Simulation summary

With rMS-RPBEl, we obtain for a (010) slab of Ca3Pt4Si2 (space group No. 12) (slab thickness = 6.4 Å) a work function φ of 3.10 eV.

With r2SCAN+rVV10, we obtain for the (110) surface of TiNb2Cu (space group P4mm) (9.2 Å film) a work function φ of 4.51 eV.

Calculations on a (10-10) slab of Mg2Ge (space group No. 189) (slab thickness = 18.5 Å) with r²SCAN yield a work function φ of 3.65 eV.

With optPBE-vdW, we obtain for a (10-10) slab of Zr3O (space group No. 167) (slab thickness = 4.8 Å) a work function φ of 3.39 eV.

With LDA, we obtain for the (010) surface of Sr3InAlSi2 (space group Imm2) (9.5 Å film) a work function φ of 2.22 eV.

Calculations on a (100) film of CaZnAl (film thickness ~9 Å, plane indexed on the ordered lattice, Mg replacing the outermost Al atoms) with PBEsol yield a work function φ of 3.67 eV.

With r2SCAN+rVV10, we obtain for a sheet of TaSn2PtSe8 (space group No. 6) (2 layers thick) a work function φ of 5.35 eV.

With r2SCAN+rVV10, we obtain for the (11-20) surface of VGaO2 (space group R-3m) (4.1 Å film) a work function φ of 3.68 eV.

Calculations on a (110) slab of Nb3Rh (space group No. 225) (slab thickness = 9.0 Å) with BEEF-vdW yield a work function φ of 4.65 eV.

With HSE06, we obtain for a (110) slab of Sc3Zn2Ga (space group No. 123) (slab thickness = 7.0 Å) a work function φ of 4.03 eV.

With r²SCAN, we obtain for the (100) surface of Zr2PtSi2 (space group P4/mbm) (9.5 Å film) a work function φ of 3.55 eV.

Calculations on a (11-20) slab of Mg4Ag3Sn (space group No. 166) (slab thickness = 11.8 Å) with HSE06 yield a work function φ of 3.95 eV.

With r²SCAN, we obtain for the (10-10) surface of MgIn2 (space group P-62m) (4.8 Å film) a work function φ of 3.79 eV.

Calculations on a sheet of Hf2ZrSe4Te2 (space group No. 8) (number of layers: 1) with LDA (remark: doubtful) yield a work function φ of 5.13 eV.

With r2SCAN+SOC, we obtain for the (110) surface of Sc2RhPd (space group P4/mmm) (11.3 Å film) a work function φ of 3.89 eV.

Calculations on a (110) slab of wolframite-type FeMoO4 (slab thickness = 3.6 Å) with PBEsol yield a work function φ of 5.52 eV.

With r²SCAN, we obtain for a (11-20) slab of Ni2Au3CuSn6 (space group No. 162) (slab thickness = 10.7 Å) a work function φ of 4.47 eV.

With r2SCAN+SOC, we obtain for a (111) slab of Rb2NbCl6 (space group No. 225) (slab thickness = 5.7 Å) a work function φ of 3.95 eV.

Calculations on a sheet of HfTa2SnSe8 (space group No. 10) (2 layers thick) with HSE06+D3(BJ) yield a work function φ of 5.30 eV.

Calculations on a (100) slab of BaCuAlSi2 (space group No. 119) (slab thickness = 6.5 Å) with PBEsol yield a work function φ of 3.70 eV.

With r2SCAN+rVV10, we obtain for a (110) slab of TiHfCN (space group No. 123) (slab thickness = 8.8 Å) a work function φ of 3.12 eV.

With SG4, we obtain for a (100) slab of ZrNi2Al5 (space group No. 139) (slab thickness = 4.0 Å) a work function φ of 4.26 eV.

With r²SCAN, we obtain for a (110) slab of V5Mo4Rh (space group No. 123) (slab thickness = 8.6 Å) a work function φ of 4.68 eV.

Calculations on a (10-10) slab of MgYPd (space group No. 189) (slab thickness = 19.2 Å) with GAM yield a work function φ of 3.02 eV.